{"formula": "spinel CdCr2S4", "sg": "Fd-3m", "case": "+1.5% biaxial strain in the (001) plane", "xc": "PBE", "remark": "doubtful", "hole mass (harmonic mean over directions) [m_e]": 1.787}
{"formula": "As2K2S6Sn", "sg": "P-3, trigonal", "case": "uniaxially strained by +1.5% along [11-20]", "xc": "PBE", "energy relative to the unstrained cell [meV/atom]": 1.015, "uniaxial stress, positive in tension [GPa]": 0.788}
{"formula": "PtHf4C4Sn", "sg": "P3m1", "xc": "r²SCAN", "formation energy [eV per atom]": -0.4}
{"formula": "MoTaW2", "sg": "F-43m, cubic", "xc": "PET-OMat-S (machine-learned potential)", "volume [Å³ per atom]": 16}
{"formula": "NiPt", "sg": "R-3m, rhombohedral", "case": "(0001) in-plane biaxial strain of +2%", "xc": "PBE", "strain normal to the (0001) plane [%]": -1.495}
{"formula": "ordered SnSe0.25S0.75", "sg": "Pm, monoclinic", "xc": "rev-vdW-DF2", "density [g/cm³]": 5.338, "mean distance to the nearest neighbour [Å]": 2.674, "lattice constant a [Å]": 4.380, "lattice constant b [Å]": 4.063, "lattice constant c [Å]": 11.36, "β of the conventional cell [°]": 90.06}
{"formula": "PtSi2Zr", "sg": "Pmc21, orthorhombic", "case": "uniaxially strained by +2% along [010]", "xc": "PBEsol", "volume [Å³ per atom]": 16}
{"formula": "Mn3FeP4", "sg": "Pm", "case": "+0.75% biaxial strain in the (010) plane", "xc": "MACE-MPA-0 (machine-learned potential)", "energy relative to the unstrained cell [meV/atom]": 1.795, "mean in-plane stress, positive in tension [GPa]": 3.377}